Calculated properties

formula & case & method & result \\
\hline
tetragonal MoBaO₄ & -3% uniaxial deformation along [100] & GGA-PBEsol & hole eff. mass (directional harmonic avg.) 2.795 m0; E_strain 2.436 meV/atom; uniaxial stress (tension positive) -1.486 GPa \\
GeSeTe & freestanding sheet, in-plane ε_xx = ε_yy = -0.5% & PBEsol+SOC & theoretical energy band gap 0.00 eV \\